Task: estimate the r2SCAN+rVV10 result for EtOH adsorbed on bare cubic TaN(100), distorted (molecular adsorption, coverage 0.65 nm⁻²) (remark: the thin slab distorts; the surface is metastable, as it has a lower form).
Answer: surface preparation energy (distortion to the adsorption geometry) 0.09 eV, distortion energy of the adsorbate, E_dist,ads 0.05 eV, interaction energy between the deformed adsorbate and the deformed surface -1.42 eV and adsorption energy contribution from nonlocal vdW correlation -0.30 eV

Task: estimate the LAK + Boltzmann transport with a constant mean free path result for Ta₂AlC MAX phase (r²SCAN geometry) (remark: not checked against measurements).
Answer: relative resistivity change in a transverse magnetic field (orbital effect, averaged over three axes, B times mean free path of 100 T nm) 0.79 %, relative resistivity change in a transverse magnetic field (orbital effect, averaged over three axes, B times mean free path of 1000 T nm) 31 %, longitudinal orbital MR (three-axis average, field × mean free path = 100 T nm) 0.44 % and longitudinal orbital MR (three-axis average, field × mean free path = 1000 T nm) 12 %

Task: estimate the optB88-vdW//r2SCAN+rVV10 result for the reaction Si-H* + Si3H8 → Si-SiH(SiH3)2* + H2 on Si(100)-(2×1), with one H on each dimer atom (1.18 nm² cell) (remark: not checked against measurements).
Answer: reaction energy to the adsorbed products, relative to the separated reactants -0.71 eV, overall reaction energy, separated reactants to separated products -0.61 eV and energy of desorption of the volatile product 0.10 eV

Q: What does r2SCAN on r2SCAN+rVV10 geometries give for a C atom (bonded to 2 C and N) of intact adsorbed aniline on monoclinic HfO₂(1̄11) hydroxylated to 2.3 bridged and 2.3 terminal OH groups/nm² (θ = 0.76 nm⁻²)?
A: The ground-state partial charge on C from Bader analysis is 0.29 e, the Bader charge of C with the core hole (hole charge included) is -0.86 e and the screening electrons gained by the adsorbate with the core hole (Bader count, which overstates charge transfer) is 0.11.

Task: estimate the optB88-vdW//rev-vdW-DF2 result for Al(CH₃)₃Cl* dissociation to Al(CH₃)₃* + Cl* on the CoAl(110) surface exposing both Al and Co (remark: this method puts whole depositions too far uphill).
Answer: ΔE_rxn (species adsorbed separately) -0.49 eV

Q: What does HSE06 (partly with r2SCAN force constants) + T-matrix and Boltzmann transport give for As on B's site in zinc-blende BP (space group F-43m) (neutral) (remark: the same calculation in r2SCAN missed its lab check; rough, as its electronic state depends on the k-points; the force constants are rough)?
A: The lattice heat conductivity for 1 × 10¹⁷ defects per cubic centimetre at 300 K is 529 W/(m·K), the κ_L at 300 K with 1 × 10¹⁸ defects/cm³ is 491 W/(m·K), the lattice thermal conductivity at 300 K for a defect concentration of 1 × 10¹⁹ cm⁻³ is 353 W/(m·K) and the lattice thermal conductivity κ_L (300 K, 1e20 defects/cm³) is 145 W/(m·K).

Q: What does PBEsol give for rutile TiO2 ((111) film at +2% biaxial strain, space group C2, the ideal rutile cell's axes a ≤ b, single domain at 0 K and fixed strain) (remark: the same calculation in r2SCAN+rVV10 missed its lab check; functionals give different space groups; undoped rutile TiO2 comes out much too soft)?
A: The lowest principal static dielectric constant is 132, the intermediate principal static dielectric constant is 165 and the static relative permittivity ε_r (maximum principal value) is 710.

Q: What does r2SCAN+rVV10 give for an isolated slab with 7 metal-atom layers built from bulk P42/nmc Hf₀.₅Zr₀.₅O₂ in the (100) orientation (Miller indices referred to a 3.6 × 3.6 × 5.2 Å cell, alternating Hf and Zr planes, clean surface) (remark: not checked against measurements; the film left that phase as it relaxed, and what it became depends on the search)?
A: The cation-plane spacing d(1–2), numbered from the outermost plane, mean of top and bottom is 1.262 Å, the cation-plane spacing d(2–3), numbered from the outermost plane, mean of top and bottom is 2.215 Å and the cation-plane spacing d(3–4), numbered from the outermost plane, mean of top and bottom is 1.687 Å.

Task: estimate the r2SCAN+rVV10 result for Al-doped rutile TiO₂ with 2 Al replacing Ti and 1 O vacancy per 8 formula units (lowest-energy configuration found, (100) film under -1% biaxial strain, space group P1, ideal rutile axes) (remark: this method missed its lab check; r2SCAN+rVV10 missed a lab check of how strain shifts anatase's soft mode; undoped rutile TiO2 comes out much too soft).
Answer: polar soft-mode frequency ω_SM along a 269 cm^-1, soft TO mode frequency for E ∥ b 281 cm^-1, soft phonon frequency for polarization along c 129 cm^-1, relative contribution of the soft mode to the lattice dielectric constant along a 0.10, fraction of the b-axis ionic permittivity due to the soft mode 0.10 and soft-mode fraction of the ionic dielectric constant along c 0.12

Task: estimate the ωB97M-V/SMD//B3LYP-D4 with 12 explicit outer waters result for the reaction [Pb(H₂O)₆]²⁺ + F⁻ ⇌ [PbF(H₂O)₃]⁺ + 3 H₂O in aqueous solution (remark: this method missed its lab check; the method's mean absolute error on like measurements is 1.8 log units).
Answer: log₁₀ K_bind (25 °C) 1.5 and standard Gibbs free energy of reaction at 25 °C -8.7 kJ/mol

Q: What does LAK on r2SCAN geometries give for an In atom (bonded to 5 O at 2.04 to 2.36 Å) in amorphous InGaZnO_x (In/Ga/Zn molar ratio 4/1/1) (pristine, quenched model 3) (remark: such values missed their lab check, which had only other elements; a learned potential made the glass)?
A: The quadrupole coupling constant C_Q of ¹¹⁵In is -288 MHz.

Q: What does HSE06 give for a nearest-neighbor Si_Al–V_O pair in corundum (Al₂O₃) (charge -2, spin 1/2, about C1 symmetry, nucleus: O with 4 Al at 1.87 to 1.94 Å, 3.36 Å from the atom with the most spin)?
A: The a_iso(¹⁷O) is -17.2 MHz, the axial component of the ¹⁷O hyperfine tensor, (A∥ − A_iso)/2 is -2.12 MHz, the spin density integrated over the atom's Voronoi cell is 0.019 electrons, the integrated s spin density inside the atomic PAW sphere is 0.002 electrons and the p contribution to the site's PAW-sphere spin magnetisation is 0.009 electrons.

Q: What does r2SCAN with HSE06 band edges give for interstitial K in wurtzite ZnO (space group P63mc) (with the pure elements as reservoirs) (remark: a lower state may be missing; not checked against measurements)?
A: The formation energy ΔE_f with the Fermi level at the center of the bandgap is 1.83 eV and the equilibrium charge state for a mid-gap Fermi level is 1 e.

Task: estimate the HISS + transition-state theory with r2SCAN prefactors result for oxygen vacancy in amorphous indium–zinc oxide (In:Zn atomic ratio 2:1) (168-atom supercell, sample 7) (remark: a learned potential made the glass; not checked against measurements; corrected for the glass's own relaxation).
Answer: E_a of defect diffusion in charge state +2, 100–400 °C 1.56 eV and base-10 logarithm of the diffusivity prefactor D_0 in cm²/s in the +2 charge state, 100–400 °C -1.4

Q: What does rev-vdW-DF2 give for the surface reaction CH₃C(O)CHC(CH₂)O(ads) → CH₃CCHC(CH₂)O(ads) + O(ads) on Co/Si-terminated CoSi(100) with 15.4 Si adatoms per nm² (cell cross-section 1.17 nm^2) (remark: this method missed its lab check on clean surfaces' barriers; the surface itself rearranges; the layer rearranges into a higher form than its reference, and a lower one may exist)?
A: The E_a,rev (from separately adsorbed products) is 1.60 eV and the transition-state energy relative to that on the clean surface, both referenced to the gas phase is -0.93 eV.

Task: estimate the rev-vdW-DF2 on r2SCAN+rVV10 geometries result for single Sr atom on free-standing pristine h-BN monolayer (remark: not checked against measurements).
Answer: penetration barrier through the sheet from the landing site 9.15 eV

Q: What does r2SCAN give for a nearest-neighbor B_Si–N_C pair in 4H-SiC (polytype 4H, total charge Q = 0, local symmetry C_3v)?
A: The interatomic distance d_B–C from the defect B, averaged over 3 adjacent C atoms is 1.659 Å, the interatomic distance d_N–Si from the defect N, averaged over 3 adjacent Si atoms is 1.803 Å and the total magnetic moment (spin contribution) is 0 μ_B.

Task: estimate the rev-vdW-DF2//r2SCAN+rVV10 result for HF adsorbed on the clean GaN(101̄0) surface (coverage 1.01 per nm², reacted: split into F (on Ga) and H (on N), 1 F-H bond opened) (remark: not checked against measurements).
Answer: reactive adsorption energy from the gas (negative if exothermic) -2.54 eV

Q: What does HSE06 give for polar orthorhombic (Pca21) Hf0.5Zr0.5O2 with La on 3.12% of the cation sites, Al on 3.12% of the cation sites and compensating vacancies on 1.56% of the O sites (stress-free, one quasi-random Hf15Zr15LaAlO63 cell, single domain, axis 1 the long one and 3 along the polarization as counted from fluorite) (remark: not checked against measurements)?
A: The 33 component of the piezoelectric stress tensor e is -1.38 C/m², the 31 component of the piezoelectric stress tensor e is -1.67 C/m², the 32 component of the piezoelectric stress tensor e is -1.64 C/m², the 15 component of the piezoelectric stress tensor e is -0.26 C/m² and the 24 component of the piezoelectric stress tensor e is 0.48 C/m².

Task: estimate the r2SCAN+rVV10 result for the reaction RuO4 → RuO3* + O* at a full inhibitor layer of 1,3-dimethylimidazol-2-ylidene (bound by IMe → C5H7N2* + ½ H2; 3.4 per nm²), less one molecule per cell, on bare Cu(111) (1.48 nm² cell) (remark: the inhibitors move aside, over an unknown barrier).
Answer: length of the reacting Ru–O bond in the transition-state structure 2.52 Å, length of the reacting Ru–Cu bond in the transition-state structure 2.62 Å and length of the reacting O–Cu bond in the transition-state structure 1.93 Å

Task: estimate the HSE06 on r2SCAN+rVV10 geometries result for Y,Si-codoped t-HfO₂ (P42/nmc) with 12.5% Y and 6.25% Si on the cation sublattice and 3.12% of O sites vacant for charge compensation (stress-free, Hf₂₆Y₄Si₂O₆₂ SQS supercell, one configuration) (remark: not checked against measurements).
Answer: theoretical band gap (counting any defect levels) 6.0 eV

Task: estimate the PBEsol ΔSCF on HSE06 geometries result for an added N atom (bonded to 2 H at 1.01 Å and 1 Si at 1.71 Å; 2.7 Å into the amorphous SiO2 from the interface) at a Si dangling bond (backed by three O) with added NH2 (charge 0; 2.7 Å into the amorphous SiO2 from the interface) in a stack of SiO2 on Si(001) (remark: atoms' shifts narrowly missed their lab check; one small model of the interface).
Answer: N 1s binding energy relative to the Si valence band maximum, calibrated to one experimental peak 399.08 eV

Task: estimate the rev-vdW-DF2 result for N adatom layer on the (0001) face of ruthenium (cell cross-section 1.02 nm^2).
Answer: average formation energy per adsorbate at a coverage of 13.8 nm⁻², relative to gas-phase N₂ -0.03 eV and average formation energy per adsorbate at a coverage of 15.7 nm⁻², relative to gas-phase N₂ 0.21 eV

Q: What does scalar-relativistic LDA give for a two-atom system of uncharged Sb and Pt in free space (most stable electronic state found, E = 0 for the dissociated atoms) (remark: not checked against measurements)?
A: The E_int at R = 0.4 Å is 8572.5 eV, the E_int at R = 0.45 Å is 5964.9 eV, the E_int at R = 0.5 Å is 4296.0 eV, the E_int at R = 0.6 Å is 2389.1 eV, the E_int at R = 0.7 Å is 1374.3 eV and the E_int at R = 0.8 Å is 812.6 eV.